Calculated properties

CoPS(010) surface [P2_1/c, monoclinic], thickness t = 10.7 Å by r²SCAN -> ionization potential 5.16 eV
chalcopyrite AgGaS2 [I-42d], (110) surface, 8.0 Å film by HSE06@PBE -> ionization potential 6.76 eV
ordered Ga0.5Al0.5P0.5As0.5(11-20) surface [P3m1, trigonal], thickness t = 3.9 Å by MS2 -> ionization potential 5.90 eV
NaBi3O4Br2(110) surface [Amm2, orthorhombic], thickness t = 7.8 Å by r²SCAN -> ionization potential 5.64 eV
ordered Ba0.5Sr0.5Te(11-20) surface [R3m, rhombohedral], thickness t = 11.7 Å by HISS -> ionization potential 4.76 eV
MgBeSe2(110) surface [I-42d, tetragonal], thickness t = 10.0 Å by MS1 -> ionization potential 6.25 eV
K2MnI5 [I4mm], (100) surface, 12.5 Å film by r2SCAN+rVV10 -> ionization potential 6.14 eV
AsP [C2/m, monoclinic], two-dimensional (2D) nanosheet, 3 monolayers by mBEEF -> ionization potential 5.25 eV
AgAlS2(100) surface [Pna2_1, orthorhombic], thickness t = 13.2 Å by LDA -> ionization potential 6.19 eV
ordered In0.5Ga0.5F3(11-20) surface [R-3, rhombohedral], thickness t = 7.8 Å by GGA-PBEsol -> ionization potential 9.72 eV
CsHSe(11-20) surface [R3m, rhombohedral], thickness t = 8.4 Å by LDA -> ionization potential 4.31 eV
LaI3 [Cmcm, orthorhombic], two-dimensional (2D) nanosheet, 2 monolayers by HSE06+D3(BJ) -> ionization potential 6.57 eV